DFT results

- YFe4Si2 in P42/mnm, (100) surface, 10.5 Å film: MS-B86bl electron work function 4.43 eV
- YNi4Al in Cmmm, neutral Al-on-Y antisite, 36-atom cell: GGA-PBEsol electronic density of states near the Fermi level (within about 0.4 eV) 0.705 states/eV per atom
- hexagonal In3RhCa3Ge2 in P-62m, hexagonal, (10-10) surface plane, film thickness 12.7 Å: r²SCAN electron work function 3.14 eV
- triclinic NiCoSc10 in P-1, triclinic: OFR2 electronic density of states near the Fermi level (within about 0.4 eV) 1.267 states/eV per atom
- cubic SnSi5N8 in F-43m, cubic: SOGGA electron effective mass m* 0.46 mₑ
- monoclinic Al9MoNb2 in C2/m, monoclinic: BLYP electronic density of states near the Fermi level (within about 0.4 eV) 0.256 states/eV per atom, degree of spin polarisation around EF 10.85 %, maximum atom-resolved spin moment 0.370 μ_B
- tetragonal AlAu2La2 in P4/mbm, tetragonal, neutral Au-site vacancy (VAu), 30-atom supercell, referenced to the pure elements: HSE (remark: doubtful: it includes the strain energy of another functional's geometry) ΔEf 1.58 eV
- NbZr2Se6, Se-site Te (TeSe) (next to 1 Nb and 2 Zr) in a sheet, 1 in every 18 substituted: HSE electron work function 5.11 eV
- orthorhombic Cu3CoY4 in Pmm2, orthorhombic, Co-site Mn (MnCo), 1 in every 4 substituted: GGA-PBEsol electronic density of states near the Fermi level (within about 0.4 eV) 0.897 states/eV per atom, degree of spin polarisation around EF -11.49 %, net spin magnetic moment per cell 3.026 μ_B, maximum atom-resolved spin moment 3.008 μ_B
- Mg2OS in I-42d: r²SCAN D_calc 2.463 g/cc, average nearest-neighbor distance ⟨dNN⟩ 2.110 Å, lattice parameter along the a axis 5.193 Å, c lattice constant 9.666 Å, mean separation ⟨d⟩ between magnesium and its 4 closest neighbors 2.218 Å
- rhombohedral NiCo5Rh in R3m, rhombohedral: GGA-PBEsol enthalpy of formation 0.07 eV atom⁻¹
- cubic CoCd3O4 in Pm-3m, cubic: GGA-PBEsol (remark: not the ground state) polycrystalline Poisson's ratio ν (Hill average) 0.371, polycrystalline longitudinal sound velocity 5.236 km/s, polycrystalline transverse sound velocity 2.370 km/s, θD from the mean sound velocity 345.2 K
- hexagonal NbLaSi3 in P6_3/mmc, hexagonal, neutral Nb-site vacancy (VNb), 30-atom supercell: r²SCAN mean radial shift ⟨Δr⟩ of the defect's first neighbours (negative if inward) -0.029 Å, largest atomic shift in the host crystal 0.036 Å
- delta-Al3Pd2 in P-3m1, trigonal, Al-site Pb (PbAl) (11-fold site), 1 in every 27 substituted: OFR2 (remark: doubtful: it includes the strain energy of another functional's geometry) substitutional energy 1.63 eV
- tetragonal Al3Pt4Ca2Si in P-4m2, tetragonal, neutral Ca-on-Pt antisite (CaPt) (site 1 of 3), 30-atom supercell: r²SCAN+SOC electronic density of states near the Fermi level (within about 0.4 eV) 0.437 states/eV per atom
- monoclinic Al2Zr2Hf2C5 in Cm, monoclinic, Al-site Si (SiAl) (4-fold site), 1 in every 6 substituted: r²SCAN substitutional energy 0.18 eV